First-principles data

According to GGA-PBEsol, Sc4AsS4 [C2/m, #12] (+4.5% strain applied along the [100] axis) has a density of states within about 0.2 eV of the Fermi energy of 0.267 states/eV per atom, an E_strained − E_unstrained of 11.93 meV atom⁻¹ and a uniaxial stress (tension positive) of 4.288 GPa.
At the r²SCAN level, Ni4BGe [P4/mmm, #123] shows a density of states within about 0.2 eV of the Fermi energy of 0.365 states/eV per atom.
At the GGA-PBEsol level, RuCo2NiPtAl5 [Amm2] shows a density of states within about 0.2 eV of the Fermi energy of 0.443 states/eV per atom.
According to r²SCAN, ZnSiSe [P3m1, #156] has a density of states within about 0.2 eV of the Fermi energy of 0.299 states/eV per atom and an average band velocity magnitude at E_F of 8.824 10⁵ m/s.
According to GGA-PBEsol, the lead mercury sulfide PbHgS2 [P4/mmm, #123] (at the lattice parameters of PbCdS2) has a density of states within about 0.2 eV of the Fermi energy of 0.226 states/eV per atom and an average band velocity magnitude at E_F of 7.259 10⁵ m/s.
According to r2SCAN+rVV10, TiMoSe2Te2 [P3m1] (+0.8% biaxial strain in the (0001) plane) (remark: doubtful: the average over energy may be far from the value at the Fermi level itself, and can even change the other way) has a density of states within about 0.2 eV of the Fermi energy of 0.248 states/eV per atom.
At the r²SCAN level, intermetallic Rh5Zn4Al [P4/mmm, #123] shows a density of states within about 0.2 eV of the Fermi energy of 0.446 states/eV per atom.
According to SOGGA11, HfNbSe2Te2 [C2/m, #12] (biaxial ε_∥ = -0.5%, (100) plane) has a density of states within about 0.2 eV of the Fermi energy of 0.481 states/eV per atom.
At the optB88-vdW level, intermetallic Al4Ni3Ag [P-4m2, #115] (+1.6% strain applied along the [001] axis) shows a density of states within about 0.2 eV of the Fermi energy of 0.330 states/eV per atom.
According to r²SCAN, IrSn2 [Fm-3m] (-0.8% biaxial strain in the (001) plane) has a density of states within about 0.2 eV of the Fermi energy of 0.398 states/eV per atom, an average band velocity magnitude at E_F of 8.095 10⁵ m/s, an E_strained − E_unstrained of 1.359 meV atom⁻¹ and a half-trace of the in-plane stress tensor (compression negative) of -1.308 GPa.
According to GGA-PBEsol, Cd2CoPtN [P4/mmm] has a density of states within about 0.2 eV of the Fermi energy of 0.457 states/eV per atom, a C11 of 181.1 GPa, a C12 of 79.09 GPa, a C13 of 105.7 GPa, a C33 of 433.9 GPa and a C44 of 40.64 GPa.
At the BEEF-vdW level, Cu3AsS4 [P-43m] shows a density of states within about 0.2 eV of the Fermi energy of 0.411 states/eV per atom.
According to r²SCAN, the tin niobium telluride Sn2NbTe4 [C2/m, #12] has a density of states within about 0.2 eV of the Fermi energy of 0.525 states/eV per atom.
At the MS-PBEl level, intermetallic Y3Au2Ag3 [P-62m, #189] shows a density of states within about 0.2 eV of the Fermi energy of 0.554 states/eV per atom.
According to vdW-DF-cx, Mn2FeIr2CoAl2 [P-4m2, #115] has a density of states within about 0.2 eV of the Fermi energy of 0.721 states/eV per atom, a spin polarisation in the vicinity of the Fermi level of 95.69 % and a max. atomic spin moment m_s of 2.715 μB.
At the GGA-PBEsol level, SmOF [R-3m] shows a density of states within about 0.2 eV of the Fermi energy of 2.122 states/eV per atom, a spin polarisation in the vicinity of the Fermi level of 100 % and a max. atomic spin moment m_s of 4.995 μB.